Calculated properties

- Sn$_3$Se$_2$Te [#15]: DFT (r2SCAN) (remark: without LO-TO splitting) highest zone-center phonon frequency 131 cm⁻¹
- Al4BNSb4 [R3m]: r2SCAN+SOC theoretical band gap 0.00 eV
- intermetallic SrSn$_2$ [#141]: DFT (r2SCAN) density of states within about 0.2 eV of the Fermi level 0.413 states/eV per atom, Drude plasma energy (mean over directions) 3.924 eV, Drude plasma energy (in the basal plane) 3.685 eV, Drude plasma energy (along c) 4.362 eV, resistivity times mean free path, ρλ (mean over directions) 23.37 10⁻¹⁶ Ω m², resistivity times mean free path, ρλ (in the basal plane) 25.31 10⁻¹⁶ Ω m²
- scandium cadmium silicide (Sc$_2$CdSi$_2$) [#127]: WC volume 18.0 Å³ per atom
- SnSi$_4$O$_9$ [#5]: DFT (r2SCAN) static dielectric constant 14.5
- antifluorite Mg$_2$Si, +2% biaxial strain parallel to (001), zero out-of-plane strain: PET-MAD-S 1.6 (machine-learned potential) energy relative to the unstrained cell 7.841 meV/atom, mean in-plane stress, positive in tension 2.792 GPa
- Al2Sc3N5 [C2/m]: hybrid DFT (HSE06) lowest optical phonon at the zone centre (negative if imaginary) 156.3 cm⁻¹
- calcium indium oxide (CaIn$_2$O$_4$) [#227], -1.2% biaxial strain parallel to (001): WC theoretical smallest direct gap 2.064 eV [measured: unstrained CaIn2O4 (Pnma): band gap = 3.2 eV (powder, approximate, RuO2-loaded photocatalyst)]
- scandium indium gallium nitride (Sc$_2$InGa$_2$N$_5$) [#12]: DFT (r2SCAN) mean electron effective mass 0.59 electron masses
- beryllium mercury manganese telluride (BeHgMnTe$_3$) [#44]: hybrid DFT (HSE06) (remark: not the ground state) formation energy -0.44 eV per atom
- yttrium scandium aluminum nitride (YSc$_4$AlN$_6$) [#47]: DFT (r2SCAN) (remark: doubtful) mean electron effective mass 0.29 electron masses
- mercury zinc sulfide (HgZnS$_2$) [#31]: DFT (LDA) (remark: doubtful) hole mass (harmonic mean over directions) 0.186 m_e
- Sc$_2$O$_2$S [#164]: DFT (PBEsol) elastic Debye temperature 632.2 K
- InGa$_3$NAs$_3$ [#6], +3% biaxial strain parallel to (010), zero out-of-plane strain: DFT (r2SCAN) mean distance to the nearest neighbour 2.283 Å, shortest distance from As to its first shell of neighbours 2.443 Å, longest distance from As to its first shell of neighbours 2.741 Å
- intermetallic WPt$_2$ [#139]: HISS+SOC volume 15.2 Å³ per atom
- Hg$_2$SiS$_4$ [#82]: DFT (r2SCAN) volume 23.3 Å³ per atom